Calculated properties

a mean-field microkinetic model on optB88-vdW//rev-vdW-DF2 (worse than guessing on published processes) gives the thermal ALD cycle CoH(PF₃)₄ → purge → SiH₄ → purge → H₂ → purge for CoSi₂ on the Co/Si-terminated (110) surface of CoSi₂ (doses: 10 Pa for 2 s then 100 Pa for 10 s then 100 Pa for 10 s, with 5 s purges) (remark: this model missed its lab check; growth from the precursor alone may be false; some by-products' volatility is assumed; no growth of CoSi2, with solid SiP favoured; that may be false, as this functional puts deposition too far uphill) a net Co deposition per ALD cycle at 100 °C of 0.00 atoms/nm², a net Si deposition per ALD cycle at 100 °C of 0.00 atoms/nm², a net Co deposition per ALD cycle at 200 °C of 0.00 atoms/nm² and a net Si deposition per ALD cycle at 200 °C of 0.0057 atoms/nm².

a mean-field microkinetic model on r2SCAN+rVV10//rev-vdW-DF2 (worse than guessing on published processes) gives thermal atomic layer deposition of Co on Co(0001) using Co(tmeda)Cl₂ followed by (CH₃)₂NNH₂ (doses: 10 Pa for 2 s then 100 Pa for 10 s, with 5 s purges, tmeda: tetramethylethylenediamine) (remark: this model missed its lab check; the model has no sink for the precursor's carbon, so any that stays limits growth; saturation is unsure, as dense layers rebuild the surface; no growth of Co, with solid C favoured; that may be false, as this functional puts deposition too far uphill) a net Co deposition per ALD cycle at 200 °C of 0.0060 atoms/nm², a net Co deposition per ALD cycle at 300 °C of 0.00 atoms/nm² and a net Co deposition per ALD cycle at 400 °C of 0.00 atoms/nm².